formula & case & theory & remark & result \\
\hline
reaction Ni(iPr-dad)* → Ni(CH3CH(CH3)NCHCHNC(CH3)CH3)* + H* on Al-terminated Ni2Al3(10-11) & iPr-dad: 1,4-diisopropyl-1,4-diazabutadiene & optB88-vdW//rev-vdW-DF2 & the same calculation in rev-vdW-DF2 missed its lab check & E$_{a}$ from the adsorbed reactant 0.89 eV \\
CHCHCCHC* → CHCHCCC* + H* on Co/Si-terminated CoSi$_{2}$(110) & - & r2SCAN+rVV10//rev-vdW-DF2 & the same calculation in rev-vdW-DF2 missed its lab check & E$_{a}$ from the adsorbed reactant 1.07 eV \\
reaction Mo((CH3)3CN)2(N(CH3)2)2* → Mo((CH3)3CN)2(N(CH3)2)* + N(CH3)2* on Si-terminated tetragonal MoSi2(112) precovered with 2.4 N(CH3)2 per nm² & 1.65 nm² cell & RPBE//rev-vdW-DF2 & the surface itself rearranges; the layer rearranges into a higher form than its reference, and a lower one may exist; the reactant is unbound in this method, so this means little & E$_{a}$ from the adsorbed reactant 1.21 eV \\
Ir(CH$_{2}$CHCH$_{2}$)(CO)$_{2}$* fragmentation step giving Ir(CH$_{2}$CHCH$_{2}$)(CO)* + CO* on an Ir(100) slab & - & rev-vdW-DF2 & this method missed its lab check & E$_{a}$ from the adsorbed reactant 0.07 eV \\
reaction Cu(P(CH3)3)(Cp)* → Cu(Cp)* + P(CH3)3* on Al/Cu-terminated η2-CuAl(001) (axes b < c < a) & - & r2SCAN+rVV10//rev-vdW-DF2 & the same calculation in rev-vdW-DF2 missed its lab check & E$_{a}$ from the adsorbed reactant 0.15 eV; transition-state level on the energy profile, with the gas-phase reactant as zero -1.89 eV \\
reaction Si(CH3)3(OCH(CH2N(CH3)2)(CH3))* → dmap* + Si(CH3)3* on Cu(111) & dmap: 1-dimethylamino-2-propoxide & RPBE//rev-vdW-DF2 & the reactant is unbound in this method, so this means little & E$_{a}$ from the adsorbed reactant 2.49 eV \\
conversion of adsorbed N$_{2}$O to adsorbed NO plus adsorbed nitrogen on Ru(0001) covered beforehand by 1.3 COD per nm² & 1.59 nm² cell, cod: 1,5-cyclooctadiene & r2SCAN+rVV10//rev-vdW-DF2 & the same calculation in rev-vdW-DF2 missed its lab check on clean surfaces' barriers & E$_{a}$ from the adsorbed reactant 0.14 eV; E$_{TS}$ − E(separately adsorbed products) 2.36 eV; transition-state level on the energy profile, with the gas-phase reactant as zero -1.49 eV \\
reaction RhCl(CO)2* → Rh(CO)2* + Cl* on Si-terminated MnP-type RhSi(011) (axes b < a < c) precovered with 3.8 N(CH3)2 per nm² & 1.58 nm² cell & rev-vdW-DF2 & this method missed its lab check on clean surfaces' barriers; the saddle has no imaginary mode on a rigid slab & E$_{a}$ from the adsorbed reactant 0.31 eV; transition-state level on the energy profile, with the gas-phase reactant as zero -3.02 eV; TS energy shift, covered minus clean surface, gas-referenced 0.34 eV \\
dissociation of adsorbed ZrI into adsorbed Zr and I on the Al-terminated (110) surface of D0₂₃-type ZrAl$_{3}$ & - & r2SCAN+rVV10//rev-vdW-DF2 & the same calculation in rev-vdW-DF2 missed its lab check & E$_{a}$ from the adsorbed reactant 1.03 eV \\
formation of SiH$_{2}$Cl* and Cl* from SiH$_{2}$Cl$_{2}$* on the Co/Si-terminated CoSi(100) slab with CO preadsorbed at a surface density of 3.4 nm⁻² & 1.17 nm² cell & RPBE//rev-vdW-DF2 & the barrier may be too high, as the path starts above the reactants' lowest state & E$_{a}$ from the adsorbed reactant 0.75 eV; E$_{TS}$ − E(separately adsorbed products) 0.85 eV; transition-state level on the energy profile, with the gas-phase reactant as zero 0.05 eV \\
elementary step NH$_{3}$* → NH$_{2}$* + H* on the Al/Cu-terminated θ-CuAl$_{2}$(101) surface & - & r2SCAN+rVV10//rev-vdW-DF2 & the same calculation in rev-vdW-DF2 missed its lab check & E$_{a}$ from the adsorbed reactant 1.07 eV; transition-state level on the energy profile, with the gas-phase reactant as zero 0.05 eV \\
RhO(a) → Rh(a) + O(a) dissociation step on the Rh(100) facet & - & rev-vdW-DF2 & this method missed its lab check & E$_{a}$ from the adsorbed reactant 0.25 eV \\
SiIOC(CH$_{3}$)(CHC(CH$_{3}$)(O))* → SiOC(CH$_{3}$)(CHC(CH$_{3}$)(O))* + I* on Ni/Si-terminated NiSi(010) (axes b < a < c) & - & r2SCAN+rVV10//rev-vdW-DF2 & the same calculation in rev-vdW-DF2 missed its lab check; the saddle has no imaginary mode on a rigid slab & E$_{a}$ from the adsorbed reactant 0.80 eV \\
reaction Ta(NH3)Cp2* → Ta(NH2)Cp2* + H* on N-terminated ε-TaN(10-11) & - & rev-vdW-DF2 & this method missed its lab check & E$_{a}$ from the adsorbed reactant 0.79 eV \\
the reaction Hf(NH3)I* → HfI* + NH3* on Hf/N-terminated HfN(100) & - & RPBE//rev-vdW-DF2 & the saddle is mainly another motion than the bond's breaking & E$_{a}$ from the adsorbed reactant 0.60 eV \\
SiICH$_{3}$* → CH$_{3}$* + SiI* on Si/Ti-terminated Ti$_{5}$Si$_{3}$(0001) & - & RPBE//rev-vdW-DF2 & the program warned about an electronic state; the saddle has no imaginary mode on a rigid slab & E$_{a}$ from the adsorbed reactant 1.24 eV \\